m-ZrO$_2$, native Zr interstitial (Zr$_\text{i}$), charge +1, spin 1/2, about C1 symmetry, nucleus: Zr with 7 O at 2.06 to 2.33 Å and 1 Zr at 2.57 Å, 2.57 Å from the atom with the most spin by DD-PBE0 on HSE06 geometries (remark: not checked against measurements) -> ⁹¹Zr quadrupole coupling constant C$_Q$ 47.2 MHz
a free-standing (101) film of 6 cation layers cut from rutile (P42/mnm) TiO2, 2×1 cell, with 5 HF taken up on each face per 50 Å² cell by r2SCAN+rVV10 (remark: not checked against measurements; some molecules are loosely bound and turn easily; sensitive to the arrangement of H; the k-mesh can miss a band edge) -> ionization energy averaged over both surfaces 7.70 eV, mean electron affinity of the two faces 5.30 eV, calculated E$_g$ (counting any surface states) 2.39 eV
bare (111) face of copper, reaction HfCp(NMe2)3 → Hf(C5H5)(NMe2)2* + NMe2* (HfCp(NMe2)3 = (cyclopentadienyl)tris(dimethylamido)hafnium) at a full inhibitor layer of 1,2,4-triazole (bound by triazole → C2H2N3* + ½ H2; 5.4 per nm²), lateral cell area 1.48 nm², under 10 Pa of gas by transition-state theory on optB88-vdW//r2SCAN+rVV10 (remark: not checked against measurements; a lower path may exist; an unconfirmed saddle; the inhibitors move aside, over an unknown barrier; with estimated vibrations) -> decadic logarithm of the rate coefficient in s⁻¹ for reaction out of the adsorbed state at 250 °C -14.1
gaseous Ti(NEtMe)2⁻, doublet, anion of: bis(ethylmethylamido)titanium by ωB97M-V//ωB97X-D3(BJ) (remark: spin-contaminated) -> change in electronic energy from doublet to quartet 0.32 eV
initially bare AlN(10-10), after adsorbing 6.5 H per nm², removal of one surface atom as NH3(g), 0.93 nm² cell by RPBE//r2SCAN+rVV10 (remark: not checked against measurements; an upper bound) -> ΔE$_{removal}$ at the most favorable site found, with any ligands drawn from the surface 4.82 eV
bare (0001) face of ruthenium, reaction Ru(tmm)(CO)3 → Ru(tmm)(CO)3* (between the inhibitors; Ru(tmm)(CO)3 = tricarbonyl(trimethylenemethane)ruthenium) at a full inhibitor layer of 1,2,4-triazole (bound by triazole → C2H3N3*; 3.8 per nm²), less one molecule per cell,, lateral cell area 1.57 nm², under 10 Pa of gas by transition-state theory on rev-vdW-DF2//r2SCAN+rVV10 (remark: not checked against measurements; from a constrained structure, not a true saddle; the inhibitors move aside, over an unknown barrier; the top may be a constrained point on the way into the layer; with estimated vibrations) -> log10 of the site-normalised net rate (s⁻¹) at 150 °C, parallel reactions not considered 1.8, log10 of the site-normalised net rate (s⁻¹) at 250 °C, parallel reactions not considered 1.3, log10 of the site-normalised net rate (s⁻¹) at 350 °C, parallel reactions not considered 1.0
polar orthorhombic (Pca21) ZrO$_2$ with Ca on 3.12% of the cation sites and compensating vacancies on 1.56% of the O sites, (001) thin film under -2% biaxial strain, one quasirandom Zr$_{31}$CaO$_{63}$ supercell by r2SCAN+rVV10 (remark: not checked against measurements) -> cell length a 5.167 angstrom, unit-cell edge b 4.963 angstrom, lattice parameter c 5.173 angstrom
a free-standing (001) film of 6 cation layers cut from polar orthorhombic (Pca21) Hf0.5Zr0.5O2, polar axis c, Hf and Zr in alternate planes, with 1 × (O replaced by N on the positive face and H⁺ added on the negative face) per 26 Å² cell by r2SCAN on r2SCAN+rVV10 geometries (remark: not checked against measurements; sensitive to the arrangement of H) -> vacuum level offset ΔE$_{vac}$ (positive polar face minus negative polar face) 1.53 eV